With HSE06, we obtain for K2Cu2ZrTe4 (P42/nnm) a calculated band gap of 2.17 eV.